Zr₂Ge (I4/mmm, #139) by r²SCAN → interband contribution to ε_2 at 3 eV 15, interband contribution to ε_2 at 5 eV 9.5
Cs₄CdZnPb₂ (C2/m, #12) by r²SCAN → shortest Zn–Pb bond length 2.67 Å, shortest Cd–Pb bond length 2.82 Å, shortest Cs–Cd bond length 3.98 Å
RuZnSn (I4/mmm, #139) by r²SCAN → zz component of the Ru electric-field-gradient tensor in its principal axis system -5.39 ×10²¹ V/m², EFG asymmetry (Ru) 0.00, Ru quadrupolar coupling constant C_Q (absolute value) 59.9 MHz, highest Ru NQR frequency 18.0 MHz, zz component of the Zn electric-field-gradient tensor in its principal axis system 9.94 ×10²¹ V/m², EFG asymmetry (Zn) 0.52
SrCaH2Cl2 (P4mm) by r²SCAN → average QTAIM charge of Sr 1.55 e, average QTAIM charge of Ca 1.57 e, average QTAIM charge of H -0.73 e, average QTAIM charge of Cl -0.83 e
Rb₄DyHo₃Se₈ (R-3m, #166) by r2SCAN+rVV10 → electron density-of-states effective mass 1.3 m_e, effective density of states at the conduction band edge at 300 K 3.7e+19 cm⁻³, gap to the next-higher conduction band 0.00 eV, hole mass 0.69 m_e, m*_DOS,h 1.4 m_e, N_V (300 K) 4.2e+19 cm⁻³
PdPtSi (Pnma, #62) by r²SCAN → unscreened Drude plasma energy 3.46 eV, unscreened plasma energy (minimum over polarisation directions) 2.76 eV, energy of the lowest-lying plasmon 19.32 eV, −Re(ε)/Im(ε) at a wavelength of 633 nm 0.03, solar absorptivity of the opaque material 45 %, luminous transmittance of a 10 nm thick film 25 %
NdAu2Al2 (P4/nmm) by r²SCAN → ε_1 at 633 nm -4.5, imaginary dielectric function ε_2(633 nm) 11
Pt3Al5Si (C2/c) by r²SCAN → elastic tensor component C44 51.5 GPa, elastic tensor component C55 39.1 GPa, elastic tensor component C66 52.8 GPa, elastic tensor component C15 6.4 GPa, elastic tensor component C25 0.8 GPa, elastic tensor component C35 -7.3 GPa